Ta4Si3Ge (Pmmm, orthorhombic) | PBE | near-Fermi-level density of states (DOS, window half-width ≈ 0.2 eV): 0.433 states/eV per atom
C15 ZrV2, -1.2% biaxial strain in the (001) plane | LDA+SOC | near-Fermi-level density of states (DOS, window half-width ≈ 0.2 eV): 1.997 states/eV per atom
NbTiSSe3 (P3m1, trigonal), at 3 GPa | rev-vdW-DF2 | near-Fermi-level density of states (DOS, window half-width ≈ 0.2 eV): 0.497 states/eV per atom
Ba2CuO2Te (P4/mmm), +1% uniaxial strain along [001] | PBEsol | near-Fermi-level density of states (DOS, window half-width ≈ 0.2 eV): 0.400 states/eV per atom
Si2CGe (P-4m2, tetragonal), +2% biaxial strain in the (001) plane, other dimensions held | PBE+D3(BJ) | near-Fermi-level density of states (DOS, window half-width ≈ 0.2 eV): 0.168 states/eV per atom | E(ε) − E(0): 9.351 meV atom⁻¹ | mean in-plane stress (negative in compression): 4.702 GPa
ZrTiN2 (R-3m), +1% biaxial strain in the (0001) plane | LDA | near-Fermi-level density of states (DOS, window half-width ≈ 0.2 eV): 0.386 states/eV per atom | E(ε) − E(0): 2.887 meV atom⁻¹ | mean in-plane stress (negative in compression): 4.676 GPa
HfTiN (Pmn2_1, orthorhombic) | r2SCAN (remark: doubtful: the average over energy may be far from the value at the Fermi level itself, and can even change the other way) | near-Fermi-level density of states (DOS, window half-width ≈ 0.2 eV): 0.429 states/eV per atom
HgSn3 (P6_3/mmc, hexagonal) | PBEsol (remark: doubtful: the k-mesh, or the interpolation on it, may be too coarse) | near-Fermi-level density of states (DOS, window half-width ≈ 0.2 eV): 0.453 states/eV per atom